Calculated properties

| Compound | Symmetry | observed | Method | Crystallographic density D<sub>x</sub> [g/cm^3] | Energy relative to competing phases [meV atom⁻¹] | Cohesive energy (E<sub>coh</sub>) [eV atom⁻¹] |
|---|---|---|---|---|---|---|
| AlSbF8 | C2/m | - | DFT (r2SCAN) | 3.84 | 27 | 4.28 |
| beta-PbO | Pbcm | density = 9.63 g/cm³ (massicot), cohesive energy = 3.4134 eV per atom (yellow, 0 K) | r2SCAN+rVV10 | 9.64 | -193 | 4.24 |